DFT results

According to r²SCAN, half-Heusler HfIrAs in F-43m has a net magnetization of 0.00 Bohr magnetons per atom.

According to GGA-PBEsol, Al2AuMg in Cmcm has a net magnetization of 0.00 Bohr magnetons per atom.

At the r²SCAN level, WP in P-6m2 shows a net magnetization of 0.00 Bohr magnetons per atom.

According to r²SCAN, Mg2NF in Pmma has a net magnetization of 0.00 Bohr magnetons per atom.

According to r²SCAN, AlMgCa in Imma has a net magnetization of 0.00 Bohr magnetons per atom.

According to r2SCAN+rVV10, MnLiSb in F-43m has a net magnetization of 0.00 Bohr magnetons per atom.

At the optB86b-vdW level, HCN in Imm2 shows a net magnetization of 0.00 Bohr magnetons per atom.

According to r2SCAN+D4, H5IO3 in Pc has a net magnetization of 0.00 Bohr magnetons per atom.